Computed values

Q: What does HSE06 give for Mg<sub>2</sub>HgAs<sub>2</sub> [P3m1]?
A: The median of the optical transition energies is 3.467 eV.

Task: estimate the MS-PBEl result for LaGaTeSe [Pm] (m/n superlattice, m = 4, n = 4).
Answer: median of the optical transition energies 3.399 eV

Task: estimate the LAK result for ZrS2 [Fm-3m].
Answer: median of the optical transition energies 3.866 eV

Task: estimate the LAK result for Ag2SiTeSe2 [Cmc21].
Answer: median of the optical transition energies 4.725 eV

Task: estimate the evGW0@r2SCAN result for Al<sub>2</sub>SeSBrCl [Pm] (m/n superlattice, m = 2, n = 2).
Answer: median of the optical transition energies 9.733 eV

Q: What does HSE06+BSE give for RbCN [R3m]?
A: The median of the optical transition energies is 9.576 eV.

Q: What does PBEsol give for delafossite CuAlO2 [R-3m]?
A: The median of the optical transition energies is 4.480 eV.

Task: estimate the PBEsol result for ZrSnSi<sub>2</sub>O<sub>8</sub> [I-4] (m/n superlattice, m = 1, n = 1).
Answer: median of the optical transition energies 9.258 eV

Task: estimate the HSE06 result for tetragonal scheelite BiVO<sub>4</sub>.
Answer: median of the optical transition energies 6.963 eV

Task: estimate the revTPSS result for YSeS [Pmmm] (m/n superlattice, m = 1, n = 1).
Answer: median of the optical transition energies 4.872 eV

Q: What does WC give for Mg<sub>3</sub>ZnSe<sub>2</sub>S<sub>2</sub> [Cmm2] (m/n superlattice, m = 1, n = 1)?
A: The median of the optical transition energies is 6.051 eV.

Task: estimate the HSE06 result for K6OSe2 [P-3m1].
Answer: median of the optical transition energies 6.833 eV